* α-Al2O3 in R-3c, interstitial Ag, charge 0, spin 1/2, about C3 symmetry, nucleus: O with 4 Al at 1.92 to 2.11 Å and 1 Ag at 2.27 Å, 4.03 Å from the atom with the most spin, mean of 3 alike: PBEsol on HSE06 geometries (remark: this charge is never the stable one) isotropic part of the ¹⁷O hyperfine tensor -13.5 MHz, uniaxial hyperfine constant b of the oxygen-17 nucleus (A∥ = a + 2b) -1.19 MHz, nuclear quadrupole coupling constant of ¹⁷O 1.79 MHz, atomic spin population (Voronoi partitioning) 0.009 electrons
* atomic Si adsorbed on Ni-terminated δ-Ni2Si(100) (axes b < a < c) precovered with 13.4 Si per nm², A = 1.05 nm²: optB88-vdW//rev-vdW-DF2 (remark: the same calculation in rev-vdW-DF2 missed its lab check on clean surfaces) E_form using SiH4 gas and H2 gas as references -0.11 eV
* amorphous In-Ga oxide (In:Ga = 1:1), Ga atom (bonded to 5 O; 3.34 Å from the defect) at an O vacancy with one H 2.1 Å away (charge -1; as H on metal; the missing O was bonded to 1 In and 2 Ga; the metals nearest to the vacant site are Ga at 1.4 Å, In at 1.7 Å, Ga at 2.5 Å, Ga at 3.4 Å and Ga at 3.4 Å): DFT (r2SCAN) (remark: such values missed their lab check; a learned potential made the glass; the structure isn't a minimum in HSE06; metals trap two of the electrons, and in HSE06 such forms are almost never as stable as charge +1) quadrupole interaction constant C_Q of the ⁷¹Ga nucleus -7.7 MHz, quadrupolar asymmetry 0.83
* wurtzite-structure AlN containing 16.7 at.% calcium and 16.7 at.% titanium relative to total cations, +2% biaxially strained (0001) film, disorder represented by a single Al32Ca8Ti8N48 SQS, concerted polarization flip through the flat-layered hexagonal structure: DFT (PBEsol) (remark: not checked against measurements) ferroelectric switching energy barrier 173.1 meV per formula unit, energy difference between the reversed and initial states at fixed dopant positions -5.5 meV per formula unit, c-axis spontaneous polarization, half the polarization change on switching 106.6 μC cm⁻²
* OH adsorbed on Co(0001), with a full layer of H in fcc hollows, coverage 1.19 per nm², intact: r²SCAN+rVV10 (remark: at best metastable, as a reacted form is lower in r2SCAN+rVV10; a bond of the surface opens) Q_Bader(adsorbate), net -0.60 e, ΔΦ_ads -0.47 eV, adsorbate magnetic moment, Hirshfeld spin analysis, magnitude 0.16 μB
* interstitial H in amorphous In-Ga-Zn oxide (In:Ga:Zn = 10:1:1), 177-atom sample no. 6: HSE06 + transition-state theory with r²SCAN prefactors (remark: a learned potential made the glass; the activation energy is too high, to judge by measurements) log10 of the pre-exponential factor of the diffusion coefficient in cm²/s, q = +1, from 100 to 400 °C -1.6
* Ge (germanium), Sn–Li complex (Sn_Ge–Li_i), at the measured lattice, charge +1, atom: Li with 9 Ge at 2.53 to 2.88 Å and 1 Sn at 2.89 Å, part of the defect: HSE06 ΔSCF on r²SCAN geometries (remark: such values missed their lab check, which had only other elements; one k-point can split like atoms by about 0.3 eV) Li 1s XPS chemical shift vs. interstitial Li (q = +1) -0.01 eV
* NbC in Fm-3m, Bi migration by the vacancy mechanism, on C's site, paired with a vacancy of C: DFT (r2SCAN) (remark: not checked against measurements) solute–vacancy binding energy (positive = attractive) 0.02 eV
* amorphous In-Ga oxide (In:Ga = 2:1), O atom (bonded to 3 Ga; 2.49 Å from the defect) at an O vacancy (charge 0; the missing O was bonded to 2 In and 1 Ga; nearest metals Ga at 1.7 Å, In at 1.9 Å, In at 2.4 Å, In at 3.0 Å and Ga at 3.1 Å): DFT (r2SCAN) (remark: such values missed their lab check; a learned potential made the glass) ¹⁷O quadrupolar coupling constant C_Q 5.73 MHz, quadrupolar asymmetry 0.64
* the aqueous cleavage of the In-As bond of In(OH)2(H2O)-AsH2 (a cluster model of InAs) by acid hydrolysis with H3O⁺, 4 further explicit waters, etchant at 1 mol/L, hydrolysis: ωB97M-V/SMD//B3LYP-D4 (remark: this method missed its lab check; the metal has fewer neighbors than in many solids, so may react far more easily than its film; the metal may hold too few waters; ωB97M-V's barriers on metals are below measured ones) contribution of the gas-phase electronic energy to Δ‡G at T = 25 °C 195.6 kJ mol⁻¹, solvation contribution to the Gibbs free energy of activation (implicit solvent, 25 °C) -80.1 kJ mol⁻¹, ΔZPE‡ at 25 °C -19.5 kJ mol⁻¹, thermal correction to ΔH‡ at 25 °C (ZPE not included) -0.4 kJ mol⁻¹, entropic component of the activation free energy (−TΔS, 25 °C) 0.2 kJ mol⁻¹
* C diffusion along the coherent interface of Cu(111) with two sheets of h-BN, commensurate 1:1 interface supercell, rotated 0°, BN strained 0.7%/0.7%: RPBE+D4 (remark: the same calculation in r2SCAN missed its lab check; an idealized interface) segregation energy, E_seg, with respect to the most stable bulk site in Cu (negative for attraction) -0.34 eV
* one adsorbed Ga atom on an Ni(100) substrate: r²SCAN+rVV10 (remark: this method missed its lab check on barriers) activation energy for adatom hopping along the easiest direction 0.561 eV, activation barrier for atomic exchange between the adatom and the surface layer 1.120 eV
* the aqueous conversion of [HfF4(H2O)4] (dodecahedral, singlet) to [HfF4(H2O)2] (octahedral, singlet), balanced by liquid water: LC-ωPBE-D3(BJ)/SMD//B3LYP-D4 with no outer waters (remark: not checked against measurements) standard Gibbs energy difference (products − reactants) at 25 °C -41.8 kJ mol⁻¹
* cubic Mo3Si (trimolybdenum silicide) in Pm-3n, Cr interstitial (Cr_i): PBEsol on r²SCAN geometries (remark: not checked against measurements) heat of solution of Cr from bulk chromium 5.83 eV
* hexagonal La2O3 in P-3m1, Al on La's site next to a vacancy of O, charge +2, at a 6-fold site of O, 4-fold site of O and a 4-fold site of O, C1 symmetry, local vibrational mode: the 2nd highest of 4, mainly a stretch of O-Al: DFT (r2SCAN) (remark: its lab check passed, but had no case like this) harmonic frequency 651 cm^-1, harmonic LVM frequency with one ¹⁶O located 1.80 Å from the defect Al replaced by ¹⁸O 632 cm^-1
* surface-hydroxylated m-ZrO2(-111) (4.5 OH_br/nm²), O atom (bonded to H and O, and to Zr of the surface; donating an H bond to O) of intact adsorbed H2O2, surface concentration Γ = 0.75 nm⁻²: r²SCAN+rVV10 (remark: at best metastable, as a reacted form is lower; a bond of the surface opens) O–H bond length 1.05 Å, O-O bond distance 1.45 Å, d(O–Zr_surf) 2.28 Å, H-to-acceptor separation in the H bond donated to oxygen 1.44 Å, vertical distance above the highest heavy atom of the adsorbate-free surface 0.9 Å
* Mo–O bond cleavage in MoO2(OH)-OMoO2OH (a cluster model of MoO3) by F⁻ in aqueous solution, with 3 extra explicit water molecules and 1 M etchant, route where the new group first attaches to the metal: B3LYP-D4/C-PCM (remark: this method missed its lab check; the metal has fewer neighbors than in many solids, so may react far more easily than its film; the metal may hold too few waters; ωB97M-V's barriers on metals are below measured ones; forms with a further bridge, which can be much lower, were left out) Gibbs free energy increase at 25 °C between the two points that define the ωB97M-V barrier 25.4 kJ mol⁻¹
* H/Si0.5Ge0.5(100)-(2×1) with 1 H on every dimer atom, reaction Si-H* + Ti(NMe2)4 → Si-Ti(NMe2)3* + HNMe2 (ligand exchange on a hydrogen-ended surface), surface supercell of 1.22 nm²: RPBE//r²SCAN+rVV10 (remark: not checked against measurements; one random arrangement of the alloy) adsorption energy before reaction (negative if bound) 0.54 eV, reaction energy from separated reactants to separated products 0.70 eV, reaction energy excluding product desorption (separated reactants to adsorbed products) 1.41 eV, E_des (product) -0.70 eV
* amorphous Ga-Zn oxide (Ga:Zn = 2:1), O atom (bonded to 3 Ga at 1.87 to 1.94 Å), defect-free, quenched sample 7: LAK on r²SCAN geometries (remark: such values missed their lab check; a learned potential made the glass) ¹⁷O quadrupolar coupling constant C_Q 5.52 MHz
* reaction Ru(CH2CHCH2)2(cod)* → Ru(cyclo[CCH2CH2CHCHCH2CH2CH])(CH2CHCH2)2* + H* on Ru(0001) precovered with 7.5 O per nm², 1.59 nm² cell, cod: 1,5-cyclooctadiene: harmonic transition-state theory on RPBE//rev-vdW-DF2 (remark: the barrier may be too high, as the path starts above the reactants' lowest state; any barrier to entering the layer is left out; may be too fast, as any rise to the separated fragments isn't counted) log10 of the reactive sticking coefficient at 300 °C, neglecting site blocking by the layer -23.4
* initially bare cubic TaN(100), then modified (N replaced by 3 Cl: 1.3 per nm²), recoil ejection of Cl from the surface, kick along the outward normal to the Cl atom, which has 1 Cl-Ta bond to the surface and is outermost, 0.77 nm² cell at 0 K: r²SCAN molecular dynamics (remark: not checked against measurements; the fragment may still share charge with the slab where its flight was stopped; r2SCAN probably overstates the slab's magnetism) estimated outward kinetic energy E_k retained by the chlorine atom after ejection by a recoil of 4.697 eV 0.15 eV
* surface reaction CH3OH_ads → CH3O_ads + H_ads on Ir(111) with 2.9 × 10¹⁴ cm⁻² of preadsorbed PF3, A = 1.03 nm²: optB88-vdW//rev-vdW-DF2 (remark: the same calculation in rev-vdW-DF2 missed its lab check on clean surfaces' barriers; any barrier to entering the layer is left out) transition-state energy relative to the gas-phase reactant 0.02 eV
* initially unpassivated 4H-SiC(11-20) with 3.7 nm⁻² adsorbed O, removal of one surface atom as CO2(g), cell area 1.07 nm²: rev-vdW-DF2//r²SCAN+rVV10 (remark: not checked against measurements; a lower structure may exist; a rebuilt layer, which a real surface needn't reach; an upper bound) E_removal (easiest site found, any ligands from the surface) 7.69 eV
* gaseous Ir(CO)(PH3), name: carbonyl(phosphine)iridium: binary-encounter-Bethe (BEB) theory on G0W0 levels//ωB97X-D3(BJ) (remark: not checked against measurements) total electron ionization (EI) cross-section maximum 16.4 Å², position of the maximum in the electron ionisation cross-section 68 eV